## low-density non-crystalline InGaZnO4 (mass density 5.53 g/cm³), Zn atom (bonded to 4 O at 1.89 to 2.40 Å), defect-free, melt-quenched sample 8
LAK on r2SCAN geometries results
remark: such values missed their lab check; a learned potential made the glass
⁶⁷Zn C_Q: 41.9 MHz

## clean Cu(111) surface, reaction MoCl5 → MoCl4* + Cl* at a full inhibitor layer of acetic acid (bound by AcOH → C2H3O2* + ½ H2; 6.7 per nm²), 1.48 nm² surface unit cell
r2SCAN+rVV10 results
remark: not checked against measurements; the adsorbed precursor is ionized, so this holds only at about one per cell; the inhibitors move aside, over an unknown barrier
transition-state energy relative to the adsorbed state: 1.17 eV

## the reaction Al(CH3)2Br* → Al(CH3)2* + Br* on Mo(111)
harmonic transition-state theory on optB88-vdW//rev-vdW-DF2 results
remark: the same calculation in rev-vdW-DF2 missed its lab check on barriers
log10(k1/s⁻¹), forward step, T = 200 °C: 10.6
log10(k1/s⁻¹), forward step, T = 300 °C: 10.9
log10(k1/s⁻¹), forward step, T = 400 °C: 11.1
log10(k_rev/s⁻¹) at 300 °C, per site at unit coverages: 8.4
common logarithm of the reaction probability per molecule striking the surface from the gas at 300 °C: 0.0

## α-cristobalite SiO2(101) with 4.9 single silanols per nm², reaction O-MoCl4* + SiH4 → O-MoHCl3* + SiH3Cl (ligand swap with a co-reactant; following O-H* + MoCl5 → O-MoCl4* + HCl; the grafted Mo is bonded to one O of the surface), 1.63 nm² cell
rev-vdW-DF2//r2SCAN+rVV10 results
remark: not checked against measurements
forward reaction barrier from the adsorbed state: 0.61 eV
apparent barrier referenced to separated reactants: 0.50 eV
reverse reaction barrier relative to the adsorbed product state: 0.71 eV
energetic span of the reaction path, desorption included (largest rise from any state to a later one): 0.61 eV